## Pca2_1 HfO2 (100) slab in vacuum (12 cation layers), c as the polar axis, unpassivated
one-shot HSE06 on r²SCAN+rVV10 orbitals and geometries results
remark: not checked against measurements; the k-mesh can miss a band edge
electron affinity (from the bulk band edge, mean of both faces): 2.55 eV

## Pca2_1 ZrO2 (001) slab in vacuum (6 cation layers), polar axis [001], O → N on the + face and O → F on the − face, 1 each per 27 Å²
one-shot HSE06 on r²SCAN+rVV10 orbitals and geometries results
remark: not checked against measurements; the k-mesh can miss a band edge
electron affinity (from the bulk band edge, polarization's positive face): 3.26 eV
electron affinity (from the bulk band edge, polarization's negative face): 2.75 eV

## m-Hf0.5Zr0.5O2 (010) slab in vacuum (P21/c, 3 cation layers), alternately stacked hafnium and zirconium planes, uncoated
r²SCAN+rVV10 results
remark: not checked against measurements; it may have no barrier to the lower form; only metastable; the k-mesh can miss a band edge
electron affinity (from the bulk band edge, face with the higher vacuum level): 3.60 eV
electron affinity (from the bulk band edge, face with the lower vacuum level): 3.24 eV